Relaxed structures from a DFT study of In on Hf's site near the interface of amorphous HfO2 on amorphous InGa3Zn2O8

They can include metastable forms and reference structures, such as a clean host or a free molecule. Learned potentials proposed many of the starting structures, and made any amorphous part.

A periodic cell (Ga60Hf79In21O320Zn40, charge +1), relaxed in HSE06:
520
Lattice="11 11 0 -11 11 0 0 0 25.96" pbc="T T T"
O -4.716 8.379 0.001
Ga 0.891 4.826 0.156
Ga 0.89 15.814 0.197
O 0.673 1.34 0.386
O 0.664 12.325 0.35
Ga 1.831 9.338 0.54
Ga -9.178 9.352 0.569
O 4.546 5.743 0.738
O -6.673 10.997 0.687
O 4.305 10.986 0.651
O 0.509 8.078 0.841
O 4.508 16.744 0.755
O 0.546 19.049 0.831
O -0.688 5.821 0.918
O -7.539 8.466 0.921
O 3.477 8.455 0.891
O -0.71 16.821 0.947
Zn -6.217 12.9 1.009
Zn 4.78 12.886 0.992
In -1.239 2.458 1.095
In -1.25 13.438 1.083
O -3.278 9.938 1.298
O 7.715 9.972 1.291
O 1.859 5.505 1.639
O -3.809 5.847 1.704
Zn -3.695 11.823 1.714
Zn 7.303 11.861 1.691
O 1.842 16.504 1.677
O -3.785 16.857 1.699
Zn -3.914 7.956 1.762
Zn 7.094 7.97 1.788
In -1.193 9.778 1.783
In 9.785 9.824 1.824
O -9.958 10.373 1.945
O 1.083 10.37 1.915
Ga -6.477 9.794 2.114
Ga 4.512 9.789 2.095
Ga -9.586 12.305 2.138
Ga 1.433 12.293 2.092
O 6.218 13.639 2.146
Zn -5.286 15.595 2.058
Zn 5.699 15.594 2.079
Ga 0.538 6.756 2.244
O -7.831 13.04 2.209
O 3.176 13.039 2.19
O -4.771 13.64 2.16
O -1.982 7.749 2.333
Ga 0.523 17.77 2.265
O -1.958 18.795 2.342
O 0.599 3.044 2.375
In 3.496 6.779 2.427
O -1.653 11.842 2.438
O 0.608 14.03 2.351
In 3.469 17.795 2.45
Ga -2.099 5.625 2.54
O 9.355 11.873 2.458
Ga -2.091 16.61 2.542
O -2.092 3.736 2.553
O -2.074 14.718 2.569
Zn 2.638 3.867 2.684
Zn 2.659 14.854 2.713
O -5.762 8.108 2.862
O 5.24 8.091 2.863
O -5.204 11.078 3.041
O 5.777 11.072 2.978
O 1.749 7.836 3.127
O 1.717 18.86 3.156
O 4.245 4.939 3.378
O 4.23 15.969 3.393
O -0.389 5.799 3.533
O -7.657 10.18 3.476
O 3.353 10.174 3.476
O -0.401 16.796 3.544
Zn -3.466 13.917 3.628
Zn 7.541 13.893 3.625
Ga 1.515 9.644 3.692
Ga -9.499 9.675 3.718
Zn -6.965 12.024 3.729
Zn 4.048 12.021 3.724
Ga 0.184 15.073 3.844
Ga 0.173 4.075 3.873
O -0.676 9.619 3.905
O 1.171 11.761 4.028
O -0.707 20.673 3.964
O -9.831 11.794 4.075
O -2.796 6.062 4.312
O -2.812 17.07 4.302
In -0.916 11.791 4.421
In -1.953 7.98 4.465
Ga -4.23 10.713 4.537
Ga 6.746 10.674 4.466
In 10.075 11.819 4.487
In -1.948 18.986 4.478
O 1.912 4.28 4.554
O 1.902 15.298 4.564
Ga -5.545 7.949 4.707
Ga 5.453 7.889 4.723
O -3.889 8.939 4.715
O 7.095 8.91 4.683
O 3.501 6.95 4.893
O 8.003 12.017 4.917
O 3.463 17.985 4.914
O -0.748 2.987 5.027
O -2.938 12.004 4.992
O -0.676 13.962 5.021
Ga 3.452 5.108 5.145
O 6.576 14.6 5.099
O -4.345 14.571 5.173
Ga 3.432 16.145 5.155
O 3.632 12.976 5.299
O -7.275 12.875 5.376
Ga -3.805 5.228 5.548
O 1.628 9.342 5.562
O -9.392 9.397 5.578
Ga -3.755 16.227 5.593
O -5.119 6.485 5.69
O 5.909 6.457 5.748
O 5.846 11.282 5.953
In 1.867 12.174 5.972
In -9.13 12.265 6.039
Ga 2.784 8.082 6.13
O -5.032 11.298 6.088
Ga 2.78 19.151 6.13
Zn -5.939 13.957 6.202
Zn 5.006 13.965 6.176
O -6.408 8.809 6.323
O -1.302 7.933 6.434
O 4.589 8.739 6.363
O -0.275 11.225 6.408
O -1.248 18.975 6.42
O -0.232 0.38 6.55
Zn 0.042 9.276 6.694
Ga 7.394 12.194 6.734
Ga -0.575 14.543 6.745
Zn 0.022 20.39 6.702
Ga -0.576 3.44 6.792
O 4.04 4.568 6.821
Ga -3.499 12.287 6.821
O 4.022 15.612 6.833
Ga 4.744 10.437 7.119
Ga -6.286 10.501 7.119
O -0.328 16.24 7.194
O 1.021 2.676 7.324
O -0.484 5.192 7.274
O -3.095 5.25 7.28
O -2.98 16.253 7.296
Zn -5.386 7.27 7.376
Zn 5.634 7.265 7.444
O -8.012 11.024 7.444
O 3.021 11.043 7.378
O -1.967 2.405 7.547
O 0.765 13.339 7.455
O -1.96 13.458 7.475
Ga -1.88 6.636 7.59
O 6.258 13.382 7.574
Ga -1.958 17.784 7.614
O 2.044 7.471 7.697
O 8.241 10.833 7.736
O -4.692 13.434 7.678
O 2.078 18.636 7.749
Ga -0.765 12.005 7.991
O 7.387 7.77 8.14
O -2.768 11.076 8.14
Zn 0.916 5.938 8.237
O -3.656 7.725 8.182
Ga 9.836 11.719 8.159
Zn 0.928 17.09 8.25
O 0.494 9.795 8.599
In -3.382 3.668 8.679
Ga 4.164 4.735 8.748
Ga -3.683 9.468 8.738
O -5.338 10.494 8.693
O 5.733 10.525 8.652
O 0.404 20.898 8.685
Ga 7.379 9.501 8.825
In -3.314 14.711 8.789
Ga 4.154 15.753 8.758
O 4.503 6.698 8.909
O -6.462 6.827 8.897
Ga 2.231 10.377 8.908
Zn 1.727 2.731 9.046
Ga -8.808 10.404 8.984
Zn 1.843 13.645 8.981
O 3.757 13.953 9.129
O -0.812 18.022 9.139
O -0.858 6.963 9.205
Zn 5.375 12.643 9.244
Zn -5.622 12.769 9.242
O -7.293 13.969 9.182
Ga 2.809 7.452 9.465
O -5.042 15.679 9.516
O 5.94 15.745 9.524
O 2.421 16.578 9.536
Ga 2.868 18.532 9.479
O 2.304 5.544 9.588
O 3.463 9.218 9.608
O -0.82 12.116 9.815
O -7.576 9.329 9.878
O -2.074 9.414 9.938
Ga -0.252 8.762 9.955
O 2.005 11.817 9.974
O -9.06 11.872 10.015
O 9.816 12.046 9.979
Ga -0.33 19.779 9.997
O 8.87 9.39 10.075
O 7.103 13.153 10.097
In -4.755 6.706 10.193
Ga -2.512 11.553 10.175
O -3.641 13.034 10.227
O -1.868 15.21 10.195
In 6.222 6.625 10.28
O 6.313 8.825 10.446
O -2.247 4.26 10.454
O -4.629 8.916 10.469
O 1.314 7.912 10.638
Ga -1.45 16.95 10.584
O 1.31 18.88 10.555
O 1.002 3.258 10.74
Ga -1.506 5.936 10.667
Ga 4.827 9.981 10.726
Ga -6.073 10.127 10.727
O 1.218 14.263 10.693
O 4.739 11.814 10.878
O -6.134 11.975 10.905
Ga 8.236 12.002 10.985
Zn 0.397 0.498 11.067
O -2.887 17.895 11.068
O -2.911 6.963 11.173
Zn 0.609 11.472 11.209
In -7.845 13.096 11.348
In 3.192 13.076 11.348
Ga 1.879 15.958 11.306
Ga 1.722 4.924 11.379
Ga -3.032 8.836 11.493
Ga 7.859 8.861 11.598
Zn 7.205 14.529 11.621
O 0.02 16.497 11.568
O 3.37 4.112 11.727
O -0.102 5.46 11.693
In -0.672 14.319 11.748
O 3.507 15.093 11.713
O -0.068 9.652 11.793
O -2.968 10.812 11.84
O 0.009 20.617 11.798
O -5.946 6.704 11.925
Zn -4.17 13.589 11.946
O 5.027 6.65 11.961
In -0.801 3.21 12.08
O 7.516 10.723 12.081
O 4.441 9.505 12.447
Ga 1.112 19.068 12.435
Ga 0.996 8.119 12.54
O 8.268 13.105 12.512
Ga 4.637 5.027 12.612
O -0.395 12.426 12.576
Ga 4.677 16.08 12.641
O -0.164 1.286 12.701
O -6.016 9.915 12.651
O 1.987 6.392 12.84
O 2.09 17.321 12.762
O 2.299 11.971 12.899
Zn -1.274 10.766 13.003
O -8.421 12.023 13.005
O -5.048 14.836 12.957
O 6.101 15.01 13.036
Zn -5.41 8.05 13.191
Zn 5.594 8.133 13.188
O 7.516 8.275 13.272
O -3.542 8.639 13.253
O 1.014 14.691 13.296
O 1.006 3.724 13.359
Zn 10.308 10.495 13.406
O -1.563 15.398 13.44
O -0.398 18.48 13.447
O -0.546 7.487 13.47
Zn 3.207 10.335 13.581
O -3.427 12.754 13.613
O -1.587 4.406 13.685
Zn -7.659 10.358 13.683
In -4.186 10.748 13.7
Hf 0.188 16.522 13.764
O 2.23 19.666 13.82
Hf 0.111 5.563 13.897
Hf 7.199 11.774 14.006
O 1.975 8.678 14.083
Hf 1.235 1.935 14.244
Hf 1.06 12.938 14.231
O 4.241 5.183 14.44
Zn -2.104 18.58 14.394
Zn -2.066 8.067 14.471
O 4.247 16.216 14.466
O 8.772 10.666 14.579
Hf 3.114 6.899 14.683
O -2.188 10.445 14.674
Hf 3.122 17.977 14.71
O 5.38 12.841 14.782
O -3.535 13.546 14.795
O -6.056 7.843 14.972
O 4.89 7.884 14.965
O -6.111 12.888 15.002
O -10.592 10.964 15.102
Hf -5.389 14.731 15.072
Hf 5.619 14.857 15.114
O 6.131 10.456 15.244
O -0.819 13.328 15.165
O -0.512 2.387 15.278
O 1.612 5.701 15.319
O 0.468 11.083 15.29
O 1.619 16.725 15.251
O 7.993 13.035 15.377
Hf -2.057 15.032 15.445
O -5.062 10.378 15.485
O 3.146 10.592 15.501
O -0.904 16.703 15.548
O -3.804 4.909 15.647
O -7.967 10.523 15.612
O 2.318 13.546 15.612
O -3.861 16.039 15.575
Hf -1.918 3.933 15.684
O -0.869 5.695 15.738
O 2.307 2.517 15.774
Hf -1.318 11.619 16.049
Hf 9.633 11.803 16.05
O -3.011 7.857 16.102
O -2.961 18.842 16.081
Hf 1.481 9.476 16.18
Hf 4.714 11.549 16.288
Hf 1.344 20.533 16.348
Hf 6.199 8.678 16.373
Hf -6.447 11.602 16.401
O 2.658 7.683 16.572
Hf -4.852 8.654 16.555
O 2.621 18.756 16.569
O -0.036 8.002 16.699
O -0.063 18.946 16.694
Hf 0.651 17.036 16.991
Hf 0.69 6.096 17.072
O -5.586 14.883 17.111
O 0.162 14.876 17.07
O 5.302 14.866 17.106
O 0.126 3.879 17.192
O 10.277 10.282 17.399
O -0.865 10.238 17.499
Hf 1.973 14.025 17.453
O -2.497 15.174 17.494
Hf 1.938 3.031 17.574
O -5.554 7.056 17.609
O 5.515 7.142 17.573
O 4.877 9.737 17.61
O -2.517 4.172 17.663
O -4.931 12.115 17.71
O 6.093 12.124 17.678
Hf -4.158 16.489 17.705
Hf -1.851 19.395 17.747
Hf -4.152 5.451 17.787
Hf -1.858 8.355 17.777
O -1.57 12.674 17.824
O -1.532 1.698 17.886
O 7.51 9.618 17.897
O -6.16 9.676 17.856
O 2.203 9.954 17.92
O 3.579 12.713 17.885
O 2.292 4.981 18.032
O -3.532 9.536 17.991
O -8.889 9.978 18.05
O -7.432 12.745 18.016
O 2.28 15.977 17.971
Hf -7.389 8.039 18.448
Hf 3.652 8.069 18.391
O 1.043 12.559 18.525
O 1.049 1.522 18.621
O -2.735 17.747 18.613
O -2.779 6.719 18.664
Hf -0.993 14.53 18.738
Hf 5.335 13.711 18.839
Hf -5.623 13.759 18.846
O -0.233 16.688 18.847
Hf -0.975 3.533 18.876
O -0.24 5.695 18.922
O 1.67 7.521 19.057
O 1.668 18.516 19.07
Hf 10.246 11.329 19.191
Hf -0.813 11.361 19.203
Hf -4.46 10.918 19.311
Hf 6.592 10.928 19.286
Hf 2.742 11.36 19.347
O -4.856 15.688 19.419
Hf -8.235 11.361 19.459
O 6.179 15.593 19.46
O -0.856 19.396 19.548
O -0.893 8.326 19.585
O 3.859 6.452 19.683
O 3.842 17.402 19.701
Hf 1.794 5.625 19.946
O -3.982 13.042 19.869
O 7.002 12.999 19.855
Hf 1.782 16.614 19.912
O 3.473 9.399 20.04
O 4.711 11.878 20.005
O -7.626 9.371 20.134
O -2.527 10.748 20.135
O 8.504 10.731 20.114
O -6.26 11.87 20.076
O 0.859 14.782 20.114
O -2.123 15.439 20.145
O 0.887 3.762 20.152
O 0.844 10.661 20.185
O -2.095 4.433 20.297
O -10.156 10.712 20.33
O -1.036 1.983 20.414
O -1.059 13.031 20.397
O -6.769 14.389 20.43
O 4.202 14.381 20.422
Hf -1.538 17.402 20.375
Hf -1.548 6.41 20.451
Hf 0.9 8.688 20.574
Hf 0.938 19.701 20.591
O -4.785 9.706 20.976
O 6.246 9.722 20.953
Hf 4.77 5.287 21.129
O 2.391 12.531 21.099
O -8.55 12.54 21.156
Hf 4.722 16.273 21.19
O 0.399 6.694 21.315
O -2.919 7.629 21.338
Hf -3.323 14.26 21.314
Hf 7.57 14.261 21.302
O 0.394 17.7 21.275
O -2.889 18.623 21.303
Hf 0.629 2.216 21.48
Hf 0.607 13.302 21.474
O 2.648 16.516 21.744
O 2.69 5.545 21.753
Hf 4.452 9.004 21.842
Hf -2.836 9.573 21.822
Hf 8.201 9.565 21.812
Hf -6.565 9.003 21.904
O -4.386 4.893 22.006
O -5.703 7.131 22.035
O 5.345 7.141 22.004
O -0.681 9.398 21.967
Hf -6.711 12.973 22.021
Hf 4.223 12.957 21.999
O -4.357 15.869 21.97
O -0.678 20.368 21.987
O 2.338 8.379 22.085
O 2.317 19.358 22.15
O -1.881 16.579 22.381
O -1.89 5.663 22.502
O 4.264 10.919 22.516
O -4.72 13.125 22.53
O 6.218 13.132 22.524
O -6.719 10.927 22.56
O -2.307 2.761 22.91
O -6.724 14.936 22.894
O 4.234 14.932 22.898
Hf -3.734 17.627 22.907
Hf -3.766 6.655 22.966
O -2.262 13.777 22.963
O 0.496 3.417 23.064
Hf 1.686 6.733 23.081
O 0.495 14.473 23.076
Hf 1.656 17.699 23.082
O 0.474 0.892 23.224
O 0.458 11.92 23.201
O -3.828 8.701 23.466
O 7.26 8.657 23.479
O -2.277 10.702 23.498
O 8.735 10.705 23.498
Hf -1.295 4.293 23.813
Hf -0.276 10.134 23.758
Hf -0.275 21.113 23.772
Hf -1.332 15.373 23.875
O 0.411 8.186 23.986
O -6.729 8.895 24.041
O 4.315 8.893 24.006
O -7.792 12.683 24.039
O 3.184 12.675 24
O 0.394 19.167 24.004
O 3.144 6.334 24.413
Hf -3.869 13.188 24.427
Hf 7.114 13.2 24.41
O 3.131 17.322 24.403
O 0.329 5.754 24.473
O -5.196 5.935 24.495
O 5.829 5.937 24.463
Hf 3.952 10.829 24.546
O 0.335 16.755 24.517
Hf -7.038 10.836 24.58
Hf 1.284 13.171 24.631
Hf 1.305 2.144 24.653
O -4.886 11.287 24.71
O 6.115 11.286 24.686
O -2.441 17.495 24.657
Hf 4.174 4.459 24.76
O -2.541 6.691 24.753
Hf 4.162 15.461 24.772
O 1.948 10.267 24.938
O -2.941 3.95 24.999
O -9.061 10.292 24.976
Hf -3.475 9.913 25.13
Hf 7.53 9.921 25.122
O -2.949 14.913 25.065
Hf 4.678 7.434 25.349
O 2.35 3.807 25.44
Hf -0.772 7.324 25.373
Hf -6.359 7.43 25.378
O -5.558 13.992 25.416
O 5.44 13.991 25.404
Hf -0.773 18.327 25.402
O -0.299 3.467 25.499
O -1.352 9.401 25.505
O -0.303 14.473 25.513
O 2.351 14.799 25.464
O -1.365 20.38 25.519
Zn -3.729 5.492 25.802
Zn -3.746 16.492 25.796
O 6.344 8.346 25.95
O -2.763 12.293 25.909
O 8.237 12.332 25.894
